Simulation summary

With r2SCAN meta-GGA, we obtain for Y₆Co₁₃Cu₅ (#166) a mass density of 7.54 g/cm^3, an E_hull (compound itself excluded from the hull) of 30 meV per atom, a cohesive energy of 4.53 eV atom⁻¹ and an electronic density of states at the Fermi level N(EF) of 0.47 per eV per atom. Calculations on Sr₃IrO₅ (#2) with r2SCAN meta-GGA yield a mass density of 6.72 g/cm^3, an E_hull (compound itself excluded from the hull) of 21 meV per atom, a cohesive energy of 5.33 eV atom⁻¹ and an electronic density of states at the Fermi level N(EF) of 0.21 per eV per atom. With r2SCAN meta-GGA, we obtain for BaHgGe₂O₆ (#2) a mass density of 6.29 g/cm^3, an E_hull (compound itself excluded from the hull) of 42 meV per atom and a cohesive energy of 4.58 eV atom⁻¹. Calculations on NaRuO₂F₂ (#114) with r2SCAN meta-GGA yield a mass density of 4.42 g/cm^3, an E_hull (compound itself excluded from the hull) of 57 meV per atom and a cohesive energy of 4.34 eV atom⁻¹. With r2SCAN meta-GGA, we obtain for Cu₃MoO₃ (#38) a mass density of 6.09 g/cm^3, an E_hull (compound itself excluded from the hull) of 54 meV per atom, a cohesive energy of 4.83 eV atom⁻¹ and an electronic density of states at the Fermi level N(EF) of 0.21 per eV per atom. Calculations on Mn₂Sc₂S₅ (#82) with r2SCAN+rVV10 yield a mass density of 3.18 g/cm^3 and a cohesive energy of 5.13 eV atom⁻¹. With r2SCAN+U, we obtain for Ti3SiO8 (P-421m) a mass density of 4.25 g/cm^3. With r2SCAN meta-GGA, we obtain for ZnGeO₂ (#1) a mass density of 5.72 g/cm^3, an E_hull (compound itself excluded from the hull) of 94 meV per atom and a cohesive energy of 4.20 eV atom⁻¹. Calculations on calcium hexafluorosilicate (#148) with r2SCAN meta-GGA yield a mass density of 2.80 g/cm^3, an E_hull (compound itself excluded from the hull) of -65 meV per atom and a cohesive energy of 5.27 eV atom⁻¹. Experiment gives CaSiF6 (tetragonal) a density of 2.662 g/cm³. Calculations on Fe₂SiN₃ (#36) with r2SCAN meta-GGA yield a mass density of 4.75 g/cm^3, an E_hull (compound itself excluded from the hull) of 62 meV per atom, a cohesive energy of 5.25 eV atom⁻¹ and an electronic density of states at the Fermi level N(EF) of 0.23 per eV per atom. With r2SCAN+rVV10, we obtain for cadmium telluride (#62) a mass density of 5.60 g/cm^3, an E_hull (compound itself excluded from the hull) of 38 meV per atom and a cohesive energy of 2.38 eV atom⁻¹. Experimentally, CdTe (F-43m) has a density of 5.85 g/cm³ (polycrystal, hot-pressed). Experimentally, CdTe (β, F-43m) has a cohesive energy of 2.08 eV per atom (298 K). Calculations on Li₂CuNbS₄ (#82) with r2SCAN meta-GGA yield a mass density of 3.01 g/cm^3 and a cohesive energy of 4.27 eV atom⁻¹.